Calculated properties

Crystal; System; Theory; Remark; ICOHP_avg before modification (unbroken backbonds to Cu neighbors, lifted surface Cu coordinated to 5 added F) [eV]; Average ICOHP per intact back bond to Cu on the modified surface (raised surface Cu coordinated by 5 added F) [eV]
F adsorbed on clean Cu(111), coverage 27.3 nm⁻²; 0.66 nm² cell; r2SCAN+rVV10; "a rebuilt layer, which a real surface needn't reach; from a provisional projection"; -0.92; -0.04